Ti on the Mo site at the tetragonal MoSi2(110)‖bcc Ta(110) coincidence interface, one solute atom per 1.06 nm², matched at 3:7 surface cells, rotated by 24.7°, Ta strained by 1.4% and -3.1%
functional: r2SCAN
remark: this method missed its lab check; an idealized interface, with no sites tried inside the Ta; the conductor would break within itself first
solute-induced change in the work of separation per solute atom in the Rice-Wang model, solute on the Ta side after fracture (negative = embrittling): 1.89 eV
ΔW_sep per unit area, solute staying with the Ta slab on separation: 0.29 J/m²

Sb at the Σ7 (321)[-111] symmetric tilt grain boundary in bcc Mo, one solute atom per 0.93 nm²
functional: r2SCAN
remark: only its sign was checked against measurements
solute-induced change in the work of separation per solute atom in the Rice-Wang model, lowest-energy site on either fracture surface (negative = embrittling): -2.43 eV
solute-induced change in work of separation, with the solute at its most stable site on either fracture surface: -0.42 J/m²

La at the Mo(001)/TiN(001) coincidence interface, one solute atom per 0.79 nm², matched at 8:9 surface cells, rotated by 45°, TiN strained by -0.7% and -0.7%
functional: RPBE
remark: the same calculation in r2SCAN missed its lab check; an idealized interface, with no sites tried inside the TiN
solute-induced change in the work of separation per solute atom in the Rice-Wang model, solute on the Mo side after fracture (negative = embrittling): -2.14 eV

Mo on the Rh site at the coincidence interface between RhAl(110) and O-terminated α-quartz SiO2(0001), one solute atom per 1.25 nm², matched at 10:6 surface cells, rotated by 0°, SiO2 strained by 0.9% and -1.1%
functional: PBEsol
remark: the same calculation in r2SCAN missed its lab check; an idealized interface, with no sites tried inside the SiO2; the partner has distorted; the conductor would break within itself first; the fracture surfaces are metastable; the bare oxygen-rich face may have a lower form
Rice-Wang ΔW_sep per solute, solute retained on the cleaved RhAl surface (< 0 embrittling): 0.80 eV

As impurity at the Σ7 (21-30)[0001] symmetric tilt grain boundary in hexagonal close-packed Ru, one solute atom per 0.61 nm²
functional: r2SCAN
remark: only its sign was checked against measurements; the host has moments that may be an artifact
solute-induced change in the work of separation per solute atom in the Rice-Wang model, lowest-energy site on either fracture surface (negative = embrittling): -1.77 eV
solute-induced change in work of separation, with the solute at its most stable site on either fracture surface: -0.46 J/m²

interfacial Sn in the Mo(110)/two-layer graphene coincidence supercell, one solute atom per 1.12 nm², matched at 16:22 surface cells, rotated by 6.2°, graphene strained by -0.1% and -2.6%
functional: rev-vdW-DF2
remark: the same calculation in r2SCAN missed its lab check; an idealized interface, with no sites tried inside the graphene
Rice-Wang strengthening energy per solute atom (negative if embrittling) with the solute on the graphene fracture surface: 3.63 eV

Ta substituting for Ir at the Σ3 (112)[1-10] symmetric tilt grain boundary in IrAl with the CsCl structure, one solute atom per 0.88 nm²
functional: PBEsol
remark: not checked against measurements
solute-induced change in the work of separation per solute atom in the Rice-Wang model, lowest-energy site on either fracture surface (negative = embrittling): -0.50 eV

Ta at the coincidence interface of Cu(111) with Ti(0001), one solute atom per 0.66 nm², matched at 4:3 surface cells, rotated by 30°, Ti strained by -0.6% and -0.6%
functional: RPBE
remark: the same calculation in r2SCAN missed its lab check; an idealized interface, with no sites tried inside the Ti; the conductor would break within itself first
solute-induced change in the work of separation per solute atom in the Rice-Wang model, solute on the Ti side after fracture (negative = embrittling): 1.43 eV